r2SCAN meta-GGA run on Ti2AgAs3 (#115) finished: electronic density of states near the Fermi level (within about 0.2 eV) = 0.463 states/eV per atom
r²SCAN+SOC run on HfZrW2Ge2 (I4mm) finished: electronic density of states near the Fermi level (within about 0.2 eV) = 0.343 states/eV per atom
DFT-LDA run on Ga3Sc (#225) finished: electronic density of states near the Fermi level (within about 0.2 eV) = 0.671 states/eV per atom, average band velocity magnitude at EF = 6.632 10⁵ m/s
r²SCAN+SOC run on Mo4HfSc (#216), at 10 GPa finished: electronic density of states near the Fermi level (within about 0.2 eV) = 0.678 states/eV per atom
DFT (PBEsol) run on La3As2S (P-3m1) finished: electronic density of states near the Fermi level (within about 0.2 eV) = 0.328 states/eV per atom, Voigt–Reuss–Hill shear modulus = 43.64 GPa, polycrystalline Young's modulus (Hill) = 110.0 GPa, elastic tensor component C11 = 133.0 GPa, elastic tensor component C12 = 41.25 GPa, elastic tensor component C13 = 57.39 GPa
r2SCAN meta-GGA run on Ir2HfMg (#225) finished: electronic density of states near the Fermi level (within about 0.2 eV) = 0.064 states/eV per atom, Voigt–Reuss–Hill shear modulus = 110.0 GPa, polycrystalline Young's modulus (Hill) = 280.1 GPa, elastic tensor component C11 = 335.2 GPa, elastic tensor component C12 = 141.5 GPa, elastic tensor component C44 = 119.8 GPa
HSE06 hybrid DFT run on NiAuFe (#107) finished: electronic density of states near the Fermi level (within about 0.2 eV) = 0.296 states/eV per atom, spin polarization near EF = -36.25 %, maximum local spin moment = 3.368 Bohr magnetons
r2SCAN meta-GGA run on AlCr (#221) (remark: not the ground state) finished: electronic density of states near the Fermi level (within about 0.2 eV) = 0.329 states/eV per atom, average band velocity magnitude at EF = 4.525 10⁵ m/s, spin polarization near EF = -55.55 %, maximum local spin moment = 2.807 Bohr magnetons
r2SCAN meta-GGA run on ordered RuSi0.5Ge1.5 (#156) finished: electronic density of states near the Fermi level (within about 0.2 eV) = 0.438 states/eV per atom, isotropically averaged Drude plasma energy = 3.100 eV, unscreened plasma energy in the basal plane = 3.285 eV, ħω_p,c = 2.692 eV, ρ0λ averaged over transport directions = 20.84 10⁻¹⁶ Ω m², ρλ figure of merit for basal-plane transport = 19.05 10⁻¹⁶ Ω m²
DFT-LDA run on LaZnCu4 (F-43m) finished: electronic density of states near the Fermi level (within about 0.2 eV) = 0.485 states/eV per atom
N12 run on InAg2MgBa (#119) finished: electronic density of states near the Fermi level (within about 0.2 eV) = 0.570 states/eV per atom
DFT-LDA run on CoTeI (#59), +0.8% uniaxial strain along [100] finished: electronic density of states near the Fermi level (within about 0.2 eV) = 0.498 states/eV per atom, strain energy per atom = 0.610 meV per atom, uniaxial tensile stress (negative in compression) = 0.982 GPa
BEEF-vdW run on ordered Ta0.5Nb1.5Ni (#38), -2.4% biaxial strain in the (100) plane, other dimensions held finished: electronic density of states near the Fermi level (within about 0.2 eV) = 0.803 states/eV per atom, strain energy per atom = 24.48 meV per atom, direction-averaged in-plane stress σip (positive for tension) = -10.36 GPa
optB88-vdW run on Au2TiNb2 (#139) finished: electronic density of states near the Fermi level (within about 0.2 eV) = 0.957 states/eV per atom
HSEsol run on PtCoSi (F-43m), on the lattice of PtPdSi finished: electronic density of states near the Fermi level (within about 0.2 eV) = 0.414 states/eV per atom, spin polarization near EF = -23.03 %, maximum local spin moment = 1.687 Bohr magnetons
HSE06 hybrid DFT run on PtZrHf2 (#123) finished: electronic density of states near the Fermi level (within about 0.2 eV) = 0.630 states/eV per atom, average band velocity magnitude at EF = 4.168 10⁵ m/s
DFT-LDA run on Cr3N (P-6m2) finished: electronic density of states near the Fermi level (within about 0.2 eV) = 1.432 states/eV per atom, average band velocity magnitude at EF = 1.903 10⁵ m/s, maximum local spin moment = 0.000 Bohr magnetons
LDA (VWN) run on Sc4NS3 (#65), on the lattice of Sc4BS3 finished: electronic density of states near the Fermi level (within about 0.2 eV) = 0.420 states/eV per atom
OFR2 run on FeCr2 (#63) finished: electronic density of states near the Fermi level (within about 0.2 eV) = 1.067 states/eV per atom, spin polarization near EF = 37.46 %, maximum local spin moment = 1.765 Bohr magnetons
r²SCAN+D3(BJ)+SOC run on Ga3RuMg2 (#166) finished: electronic density of states near the Fermi level (within about 0.2 eV) = 0.358 states/eV per atom
MVS run on Pd2Si3 (#194), -1.2% uniaxial strain along [0001] finished: electronic density of states near the Fermi level (within about 0.2 eV) = 0.242 states/eV per atom
DFT (PBEsol) run on CuGeTe (#31) finished: electronic density of states near the Fermi level (within about 0.2 eV) = 0.469 states/eV per atom, isotropically averaged Drude plasma energy = 5.050 eV, ρ0λ averaged over transport directions = 12.83 10⁻¹⁶ Ω m²
DFT-LDA run on ZrC2 (P6/mmm) finished: electronic density of states near the Fermi level (within about 0.2 eV) = 0.277 states/eV per atom, average band velocity magnitude at EF = 9.015 10⁵ m/s
vdW-DF-cx run on full-Heusler GaMnCo2, -1% biaxial strain in the (111) plane finished: electronic density of states near the Fermi level (within about 0.2 eV) = 0.564 states/eV per atom, average band velocity magnitude at EF = 1.859 10⁵ m/s, spin polarization near EF = 75.92 %, maximum local spin moment = 2.666 Bohr magnetons; vs observed: unstrained GaMnCo2 (L21, Fm-3m): ordered moment = 3 μB (for Mn)